Computed values

According to r2SCAN+SOC, CuGeLu (#186) has an average DOS within approximately ±0.2 eV of the Fermi level of 0.124 states/eV per atom.
According to HSE06, Ti2W (#139) (+3% biaxial strain in the (001) plane, other dimensions held) has an average DOS within approximately ±0.2 eV of the Fermi level of 1.057 states/eV per atom, a ⟨vF⟩ of 2.964 10⁵ m/s, an E(ε) − E(0) of 29.28 meV per atom and an avg. in-plane stress (+ = tension) of 9.409 GPa.
At the PBEsol level, AgAuCaSr (#38) shows an average DOS within approximately ±0.2 eV of the Fermi level of 0.582 states/eV per atom, a ⟨vF⟩ of 4.890 10⁵ m/s, a Voigt–Reuss–Hill shear modulus of 17.96 GPa, a Hill-averaged Young's modulus of 47.02 GPa, an orientationally averaged unscreened plasma frequency of 4.332 eV and a (ρλ)_avg over directions of 15.70 10⁻¹⁶ Ω m².
According to optB86b-vdW, N2TaV (#51) has an average DOS within approximately ±0.2 eV of the Fermi level of 0.374 states/eV per atom.